First-principles data

CdAgCa2 (space group P4/mmm) / PBEsol / volume: 25.4 Å³/atom
SnLa2CaO (space group P4/mmm) / PBEsol / volume: 24.0 Å³/atom